Computed values

Calculations on an O atom (bonded to 2 In and 2 Ga; 3.39 Å from the defect) at an O vacancy (charge +2; the missing O was bonded to 3 In and 1 Ga; nearest metals In at 2.4 Å, In at 2.5 Å, Ga at 2.7 Å, In at 2.7 Å and Ga at 3.2 Å) in non-crystalline In-Ga oxide of metal composition In:Ga = 1:1 with r2SCAN meta-GGA (remark: not checked against measurements; a learned potential made the glass; the structure isn't a minimum in HSE06; without the cell's charged background, about 0.2 eV higher per unit of positive charge; with the core hole its sign may differ) yield an initial-state O 1s binding-energy shift (relative to its element's mean in the defect-free film) of 0.35 eV and an initial-state O 1s binding-energy shift (relative to the same atom without the defect) of 0.17 eV. With HSE06 on r2SCAN geometries, we obtain for an O atom (bonded to 1 Ga and 3 Zn; to 1 Ga and 2 Zn without the defect; 2.76 Å from the defect) at an O vacancy with one H 3.9 Å away (charge -1; as H on metal; the missing O was bonded to 3 Ga; the metals nearest to the vacant site are Ga at 1.3 Å, Ga at 1.5 Å, Zn at 1.8 Å, Zn at 3.2 Å and Zn at 3.3 Å) in non-crystalline Ga-Zn oxide of metal composition Ga:Zn = 1:1 (remark: such values missed their lab check; a learned potential made the glass; metals trap two of the electrons) a quadrupole coupling C_Q of ¹⁷O of 4.36 MHz.